low-density a-InGaZnO$_{4}$ (ρ = 4.75 g/cm³), O atom (bonded to 2 Ga and 1 Zn; 2.87 Å from the defect) at an O vacancy (charge +2; the missing O was bonded to 1 In and 2 Zn; nearest metals In at 2.3 Å, Zn at 2.5 Å, Zn at 2.8 Å, Ga at 3.2 Å and Ga at 3.4 Å)
functional: r²SCAN
remark: not checked against measurements; a learned potential made the glass; without the cell's charged background, about 0.2 eV higher per unit of positive charge; with the core hole its sign may differ
O 1s binding energy shift in the initial-state approximation, relative to the O mean in the pristine film: 1.10 eV
initial-state contribution to the O 1s binding energy shift, referenced to the same atom with no defect present: 1.05 eV